Calculated properties

compound, space group, case, functional, remark, result, observed
F6MnSr, #149, -, WC, doubtful, electron effective mass 8.50 m_e, -
Y3Ru2In, P4/mmm, -, HSEsol, -, average volume per atom 21.2 Å³/atom, -
Cu2HgGeTe4, Aem2, -, DFT (PBEsol), -, electronic density of states near the Fermi level (within about 0.4 eV) 0.337 states/eV per atom; energy relative to the I-42m ordering 50.21 meV per atom, -
BaSrCa2S8, P422, -, DFT (PBEsol), without LO-TO splitting, maximum zone-center phonon frequency (no LO-TO splitting) 470 cm^-1, -
Pd2As, Cmc21, -, DFT (PBEsol), -, calculated bandgap energy 0.00 eV, "Pd2As (Fe2P type (C22), P-62m): band gap 0 eV (a metal, no gap)"
CaO4Sr3, #221, -, AM05+U, -, average volume per atom 16.3 Å³/atom, -
F6SbTl, #148, -, PET-MAD-S 1.6 (machine-learned potential), -, ΔH_f -2.45 eV per atom, -
Pb5S2Te4Zn, #8, -, r2SCAN meta-GGA, -, average volume per atom 33.7 Å³/atom, -
C3H6N6O5, #14, pressurized to 6 GPa, PBEsol+D3(BJ), -, electron effective mass 4.61 m_e, -
K2FeF5, P4/mmm, -, HSE06 hybrid DFT, -, calculated bandgap energy 4.76 eV, -
GaInLi2Y4, #166, -, r2SCAN meta-GGA, -, electronic density of states near the Fermi level (within about 0.2 eV) 0.680 states/eV per atom, -
CdIn4P4S, #160, "(0001) biaxial strain, ε = +2%", r2SCAN meta-GGA, -, hole effective mass (harmonic mean over directions) 0.247 m_e; elastic strain energy 8.343 meV per atom; mean in-plane stress (negative in compression) 2.601 GPa, -
AgRhSnZr, #216, -, MS1, -, electronic density of states near the Fermi level (within about 0.2 eV) 0.264 states/eV per atom; avg. Fermi velocity v_F 2.869 10⁵ m/s, -
zinc gallium sulfide, #164, -, rev-vdW-DF2, -, hole effective mass (harmonic mean over directions) 0.516 m_e, -
CoLaRuSi2, #119, -, r2SCAN meta-GGA, -, average volume per atom 17.0 Å³/atom, -
As3B2In2Sb, #42, -, r2SCAN meta-GGA, -, maximum distance from B to its first-shell neighbors 2.372 angstrom, -
CoPd6, #12, -, EAM (force field), -, B_0 202 GPa, -
Zr8Co6PdPt, P2/m, -, DFT (PBEsol), doubtful, average volume per atom 16.2 Å³/atom, -
AsBiCs4O5, #8, -, DFT (PBEsol), -, electron effective mass 1.58 m_e, -
Ba2CuIn4Ir, #38, -, r2SCAN meta-GGA, -, average volume per atom 26.8 Å³/atom, -
Ta2N, P-31m, +0.75% biaxial strain in the (0001) plane, PET-OMat-S (machine-learned potential), -, elastic strain energy 1.884 meV per atom; mean in-plane stress (negative in compression) 2.936 GPa, -
C22H32S4, #2, -, PBEsol+D3(BJ), -, calculated bandgap energy 1.59 eV, -
Cd5OS4, #119, -, r2SCAN meta-GGA, -, electron effective mass 0.14 m_e, -
Mo2N4TiV, #156, lattice fixed to that of ZrVMo2N4, optPBE-vdW, -, electronic density of states near the Fermi level (within about 0.2 eV) 0.524 states/eV per atom, -
Co3Ni, #187, "(0001) biaxial strain, ε = +0.5%", PET-OMat-S (machine-learned potential), -, elastic strain energy 0.640 meV per atom; mean in-plane stress (negative in compression) 1.878 GPa, -
Mg2AuInS4, Pmm2, -, PBE0, -, calculated bandgap energy 1.79 eV, -
Co3Cr, #139, "(001) biaxial strain, ε = -0.5%", MEAM (force field), -, elastic strain energy 0.381 meV per atom; mean in-plane stress (negative in compression) -1.102 GPa, -
BaLi2O2, #141, -, MACE-MPA-0 (machine-learned potential), -, arithmetic mean of the Voigt and Reuss shear moduli 26.23 GPa; VRH Young's modulus 68.03 GPa; elastic constant C11 89.59 GPa; elastic constant C12 17.62 GPa; elastic constant C13 46.69 GPa; elastic constant C33 125.9 GPa, -
InAl4PSb4, I-4, -, SevenNet-l3i5 (machine-learned potential), -, arithmetic mean of the Voigt and Reuss shear moduli 21.15 GPa; VRH Young's modulus 55.45 GPa; elastic constant C11 73.28 GPa; elastic constant C12 35.06 GPa; elastic constant C13 38.45 GPa; elastic constant C33 69.68 GPa, -
AgCoCuTi, #47, lattice fixed to that of TiRhCoCu, DFT (PBEsol), -, net magnetic moment μ 0.00 Bohr magnetons per atom, -
C3SiTaV, #156, -, mBEEF, -, electronic density of states near the Fermi level (within about 0.2 eV) 0.448 states/eV per atom, -
Ag3NO3Se, #161, -, HLE17, -, electron effective mass 0.44 m_e, -